Computed values

compound & system & functional & remark & result \\
\hline
single layer of MoS₂ in which 2.9 sulfur atoms per nm² have each been exchanged for 2 O & reaction S(surface) + O2(g) → 2 O(surface) + 1/2 S2(g), periodic surface cell, 1.40 nm² in area & r2SCAN+rVV10 & not checked against measurements; a rebuilt layer, which a real surface needn't reach; this coverage is unstable against its neighbours, or a lower structure was missed & mean reaction energy (from zero up to this coverage) -1.13 eV \\
hydroxylated monoclinic ZrO2(-111), with 4.5 bridging OH per nm², after replacing 3.0 OH per nm² by F & reaction OH(surface) + 1/2 F2(g) → F(surface) + 1/2 O2(g) + 1/2 H2(g), 1.33 nm² cell & r2SCAN+rVV10 & not checked against measurements & mean reaction energy (from zero up to this coverage) -0.86 eV \\
initially bare Al(100), after adsorbing 18.9 O per nm² & reaction 1/2 O2(g) → O(surface), 1.27 nm² cell & RPBE//r2SCAN+rVV10 & r2SCAN+rVV10 missed its lab check; a rebuilt layer, which a real surface needn't reach & mean reaction energy (from zero up to this coverage) -4.34 eV; mean reaction energy (from 12.6 per nm² up to this coverage) -4.45 eV \\
bare Cu(111) following hydrogen adsorption, 1.5 × 10¹⁴ cm⁻² H added & reaction 1/2 H2(g) → H(surface), periodic surface cell, 0.66 nm² in area & rev-vdW-DF2//r2SCAN+rVV10 & r2SCAN+rVV10 missed its lab check & mean reaction energy (from zero up to this coverage) -0.20 eV \\
Ru(0001), with a quarter layer of O in hcp hollows (2×2), after adsorbing 11.9 F per nm² & reaction F(g) → F(surface), 1.01 nm² cell & RPBE//r2SCAN+rVV10 & r2SCAN+rVV10 missed its lab check; a rebuilt layer, which a real surface needn't reach & mean reaction energy (from zero up to this coverage) -3.26 eV \\
Si(100) 2×1 with both atoms of every dimer bearing one Cl, and F in place of 5.1 Cl per nm² & reaction Cl(surface) + HF(g) → F(surface) + HCl(g), periodic surface cell, 1.18 nm² in area & HSE06//r2SCAN+rVV10 & r2SCAN+rVV10 missed its lab check on metals & mean reaction energy (from zero up to this coverage) -0.19 eV; mean reaction energy (from 3.4 per nm² up to this coverage) -0.18 eV \\
initially bare RuAl(110), after adsorbing 12.0 S per nm² & reaction H2S(g) → S(surface) + H2(g), 1.00 nm² cell & rev-vdW-DF2//r2SCAN+rVV10 & r2SCAN+rVV10 missed its lab check; a rebuilt layer, which a real surface needn't reach; r2SCAN+rVV10's magnetism here may be an artefact & mean reaction energy (from zero up to this coverage) -1.44 eV \\
initially bare AlN(10-10), after adsorbing 4.3 H per nm² & reaction 1/2 H2(g) → H(surface), 0.93 nm² cell & RPBE//r2SCAN+rVV10 & not checked against measurements & mean reaction energy (from zero up to this coverage) -0.78 eV; mean reaction energy (from 2.2 per nm² up to this coverage) -0.87 eV \\
bare Ir(111) following nitrogen adsorption, 7.9 × 10¹⁴ cm⁻² N added & reaction NH3(g) → N(surface) + 3/2 H2(g), periodic surface cell, 0.76 nm² in area & r2SCAN+rVV10 & this method missed its lab check & mean reaction energy (from zero up to this coverage) 1.10 eV \\
Br-covered Ge(100) at 4.7 Br atoms/nm², starting from the clean p(2×2) buckled-dimer surface & reaction HBr(g) → Br(surface) + 1/2 H2(g), periodic surface cell, 1.28 nm² in area & rev-vdW-DF2//r2SCAN+rVV10 & r2SCAN+rVV10 missed its lab check on metals & mean reaction energy (from zero up to this coverage) -1.26 eV \\
Si0.5Ge0.5(100)-(2×1), with one H on each dimer atom, after replacing 6.5 H per nm² by I & reaction H(surface) + HI(g) → I(surface) + H2(g), 1.23 nm² cell & RPBE//r2SCAN+rVV10 & r2SCAN+rVV10 missed its lab check on metals; one random arrangement of the alloy & mean reaction energy (from zero up to this coverage) -0.46 eV; mean reaction energy (from 4.9 per nm² up to this coverage) -0.03 eV \\
rearranged form of bare monoclinic HfO2(001), after replacing 2.8 O per nm² by S & reaction O(surface) + H2S(g) → S(surface) + H2O(g), periodic surface cell, 1.05 nm² in area & RPBE//r2SCAN+rVV10 & not checked against measurements & mean reaction energy (from zero up to this coverage) -0.09 eV; mean reaction energy (from 0.9 per nm² up to this coverage) -0.07 eV \\
bare Ni(100) following hydrogen adsorption, 8.3 × 10¹⁴ cm⁻² H added & reaction 1/2 H2(g) → H(surface), periodic surface cell, 0.96 nm² in area & RPBE//r2SCAN+rVV10 & r2SCAN+rVV10 missed its lab check; its electronic state is in doubt & mean reaction energy (from zero up to this coverage) -0.37 eV; mean reaction energy (from 4.2 per nm² up to this coverage) -0.30 eV \\
GaN(0001) (initially 0.75 ML OH + 0.25 ML H₂O filling the Ga top sites) with 5.7 F atoms per nm² in place of OH & reaction OH(surface) + HF(g) → F(surface) + H2O(g), periodic surface cell, 1.05 nm² in area & HSE06//r2SCAN+rVV10 & not checked against measurements; the polar slab has an unscreened field; the starting surface has a lower form & mean reaction energy (from zero up to this coverage) -0.31 eV; mean reaction energy (from 2.9 per nm² up to this coverage) -0.25 eV \\
α-quartz SiO₂(0001) slab with 1.4 HBr adsorbed per nm² of its initially bare, Si–O–Si-bridged face & reaction HBr(g) → HBr(surface, split or whole), periodic surface cell, 1.44 nm² in area & rev-vdW-DF2//r2SCAN+rVV10 & not checked against measurements; a rebuilt layer, which a real surface needn't reach & mean reaction energy (from zero up to this coverage) -0.76 eV; mean reaction energy (from 0.7 per nm² up to this coverage) -0.75 eV \\
alpha-Al₂O₃ (0001) bearing 15.3 bridging OH per nm², with 15.3 OH per nm² replaced by Cl & reaction OH(surface) + HCl(g) → Cl(surface) + H2O(g), periodic surface cell, 1.37 nm² in area & RPA@PBEsol//r2SCAN+rVV10 & not checked against measurements; a rebuilt layer, which a real surface needn't reach & mean reaction energy (from zero up to this coverage) 0.58 eV \\